compound	space group	system	functional	remark	formation energy [eV per atom]
TaTiVMo5	I4mm	-	DFT (LDA)	doubtful: it includes the strain energy of another functional's geometry	-0.1
rhombohedral In2Ga2S3Se	R3m, #160	-	HSE06+D3(BJ)	-	-0.7
tetragonal La2PdZnAs2O2	P-4m2, #115	-	hybrid DFT (HSE06)	doubtful: it includes the strain energy of another functional's geometry	-2.0
rhombohedral LiAuH2	R-3m, #166	-	hybrid DFT (HSE06)	-	-0.3
rhombohedral Mg5PbSSe5	R3, #146	-	hybrid DFT (HSE06)	-	-1.2
tetragonal HgZn4SSe4	I-4m2, #119	-	DFT (r2SCAN)	-	-0.7
trigonal Zr2PdAuGa2	P-3m1, #164	P-3m1 order with 38% unlike pairs	hybrid DFT (HSE06)	doubtful: it includes the strain energy of another functional's geometry	-0.7
tetragonal Co2NiGa3	P4/mmm, #123	-	MACE-MPA-0 (machine-learned potential)	doubtful: it relaxed to a cell whose proportions differ from the given one's by over 8%	-0.3
tetragonal UPd2Ge2	I4/mmm, #139	-	MACE-MPA-0 (machine-learned potential)	-	-0.5
tetragonal CoNi6Sb	P4/mmm, #123	-	PET-OMat-S (machine-learned potential)	-	0.0
Hf4ZrN4	I4/m	-	r²SCAN-L	doubtful: it includes the strain energy of another functional's geometry	-1.7
rhombohedral CrV2NbN4	R3m, #160	-	DFT-PBEsol	-	-1.0